First-principles data

| Compound | Space group | Method | Remark | Result |
|---|---|---|---|---|
| Nb2WCo9 | #123 | r2SCAN meta-GGA | - | average Nb Bader charge 1.21 e; average W Bader charge 0.74 e; average Co Bader charge -0.35 e |
| LaAgTe2 | #14 | r2SCAN+rVV10 | - | distance to the convex hull 6 meV/atom; E_coh 4.33 eV atom⁻¹; volumetric mass density 7.01 g/cm3; E_form (SOC) -1.218 eV atom⁻¹ |
| Y6Ru5In | #65 | r2SCAN meta-GGA | - | ε_2^inter(3 eV) 13; ε_2^inter(5 eV) 8.8 |
| TiCoZn | #99 | r2SCAN meta-GGA | metallic, and in good metals electrons carry most of the heat | K/G 1.82; P-wave velocity V_P 5.70 km/s; transverse sound velocity 3.21 km/s; Debye-averaged speed of sound 3.57 km/s; Debye characteristic temperature 446 K; minimal lattice thermal conductivity (k_min) 1.2 W/m·K |
| Ca6Ag5Ga | Cmmm | r2SCAN meta-GGA | - | minimum calcium–gallium bond distance d_min 3.15 angstrom; minimum calcium–silver bond distance d_min 3.16 angstrom |
| NaEu2Se3 | Immm | r2SCAN+rVV10 | - | free-carrier plasma frequency 1.00 eV; r.m.s. Fermi speed 0.91 ×10⁵ m/s; ρ_0λ product 53.7 ×10⁻¹⁶ Ω m²; plasma frequency along the direction where it is lowest 0.74 eV; maximum plasma frequency 1.16 eV; ρλ product along the best axis 41.6 ×10⁻¹⁶ Ω m² |
| Ca3Ag2Sn2P4 | #164 | HSE06 hybrid DFT | - | calculated energy band gap 0.00 eV |
| Sr3ZrSi2O9 | P21/c | r2SCAN meta-GGA | - | K/G 1.89; P-wave velocity V_P 6.45 km/s; transverse sound velocity 3.59 km/s; Debye-averaged speed of sound 4.00 km/s; Debye characteristic temperature 490 K; minimal lattice thermal conductivity (k_min) 1.3 W/m·K |
| Cs4Hg3Cl10 | #139 | r2SCAN+rVV10 shifted to the HSE06 gap | - | ordinary refractive index at 589 nm 2.02; refractive index n_c at 589 nm 2.01 |
| Co3GeN | #63 | r2SCAN meta-GGA | metallic, and in good metals electrons carry most of the heat | K/G 2.42; P-wave velocity V_P 5.98 km/s; transverse sound velocity 3.08 km/s; Debye-averaged speed of sound 3.45 km/s; Debye characteristic temperature 473 K; minimal lattice thermal conductivity (k_min) 1.4 W/m·K |
| KLiIn2Br8 | #119 | r2SCAN+rVV10 | - | distance to the convex hull 112 meV/atom; E_coh 2.83 eV atom⁻¹; volumetric mass density 3.50 g/cm3 |
| NpV2PoO8 | #8 | r2SCAN+U | - | site-resolved magnetic moment (Np) 3.22 Bohr magnetons |
| BaPd2P2 | #123 | r2SCAN meta-GGA | - | average Ba Bader charge 1.39 e; average Pd Bader charge -0.17 e; average P Bader charge -0.52 e |
| YCoGa5 | #123 | r2SCAN meta-GGA | - | electronic DOS at the Fermi energy 0.26 per eV per atom |
| CsVO(SO4)2 | #14 | r2SCAN meta-GGA | - | m_h* along b 34 m0 |
| C20H18CoN6O10 | #2 | r2SCAN+rVV10 | - | depth of the opposite-spin VBM below the overall VBM 0.55 eV; E_CBM(opposite spin) − E_CBM 0.00 eV |